Simulation summary

[PBEsol (partly with r²SCAN force constants) + T-matrix and Boltzmann transport] IGZO (ZnInGaO4) (R3m, #160), Ta_In, ordered model, q = +2, n_def = 1×10²⁰ cm⁻³, without phonon-carrier scattering (remark: the same calculation in r2SCAN missed its lab check on dopants that give free carriers; the defect's scattering is probably a little low; the real, disordered material conducts heat much less well): in-plane (⊥ c) lattice thermal conductivity at 300 K = 20.2 W/mK, phonon thermal conductivity parallel to the c-axis at T = 300 K = 16.1 W/mK
[r²SCAN+rVV10] a-SiO2 with F at an areal density of 4.1 × 10¹⁴ cm⁻², etch step (*O)SiF3 + CF2(g) → SiF3-CF2-*O (CF2 inserting into the Si-O back bond; once the site has reacted with 1 HF), at a site with one Si that starts bonded to F at 1.56, F at 1.57, F at 1.57 and O at 1.61 Å, whose 1.61 Å bond breaks, 1.45 nm² cell (remark: one patch of a glass that a learned potential made; one site of one small amorphous model; the surface is metastable, as it has a lower form): Si-C distance at the transition state (a bond that the reaction forms) = 1.99 Å, O-C distance at the transition state (a bond that the reaction forms) = 1.98 Å, silicon–oxygen separation in the transition state for the bond that breaks = 1.74 Å
[rev-vdW-DF2] MoO2F adsorbed on Mo(110) precovered with 10.7 O per nm², 1.12 nm² cell (remark: the layer rearranges into a higher form than its reference, and a lower one may exist; the layer has a lower arrangement that the search missed): d_min(Mo_ads-Mo_surf) = 2.65 Å, shortest O–Mo bond length between adsorbate and surface = 2.07 Å, Mo-F bond length of the adsorbed species = 1.84 Å, maximum Mo-O bond length within the adsorbate = 1.97 Å